intermetallic Mo2CuRh (P4/mmm, tetragonal), constrained to the Mo2IrRh lattice
functional: MS2
average DOS within approximately ±0.2 eV of the Fermi level: 0.996 states/eV per atom
mean carrier speed at the Fermi energy: 3.501 10⁵ m/s

intermetallic Ca2RhAl3 (R-3m, rhombohedral)
functional: TM
average DOS within approximately ±0.2 eV of the Fermi level: 0.494 states/eV per atom

Sc2ZnIn (Fm-3m), on the lattice of Sc2ZnAl
functional: HSE06 hybrid DFT
average DOS within approximately ±0.2 eV of the Fermi level: 0.496 states/eV per atom
mean carrier speed at the Fermi energy: 4.211 10⁵ m/s

intermetallic LaHf2Ni (P4/mmm, tetragonal)
functional: r2SCAN+rVV10
average DOS within approximately ±0.2 eV of the Fermi level: 1.072 states/eV per atom

NiPt2Zn (P4/mmm), on the lattice of NiCu2Zn
functional: DFT-LDA
average DOS within approximately ±0.2 eV of the Fermi level: 0.933 states/eV per atom
maximum spin magnetic moment on a single atom: 0.000 Bohr magnetons

intermetallic Nb2Ta3 (C2/m, monoclinic)
functional: r2SCAN meta-GGA
average DOS within approximately ±0.2 eV of the Fermi level: 1.344 states/eV per atom

intermetallic ZrAuIn (Cmcm, orthorhombic)
functional: HSE06 hybrid DFT
average DOS within approximately ±0.2 eV of the Fermi level: 0.333 states/eV per atom

intermetallic Ru3RhAl4 (Cmmm, orthorhombic)
functional: SCAN
average DOS within approximately ±0.2 eV of the Fermi level: 0.622 states/eV per atom